- AgPS2 (space group R-3, no. 148): r2SCAN shear modulus 13.2 GPa, Young's modulus 35.0 GPa, Poisson ratio 0.33, density 3.95 g/cm³, hydrostatic bulk modulus 28.4 GPa, universal anisotropy index 2.0
- Ba2LaFeO5 (space group P21/c, no. 14): r²SCAN+U shear modulus 33.3 GPa, Young's modulus 86.3 GPa, Poisson ratio 0.30, density 5.77 g/cm³, hydrostatic bulk modulus 69.1 GPa, universal anisotropy index 0.23
- Sc3TaRh4 (space group P4/mmm, no. 123): r2SCAN shear modulus 52.8 GPa, Young's modulus 141 GPa, Poisson ratio 0.33, density 9.19 g/cm³, hydrostatic bulk modulus 142 GPa, universal anisotropy index 0.19
- Ca2YScS4 (space group P2/m, no. 10): r2SCAN shear modulus 54.3 GPa, Young's modulus 133 GPa, Poisson ratio 0.22, density 3.39 g/cm³, hydrostatic bulk modulus 79.6 GPa, universal anisotropy index 0.67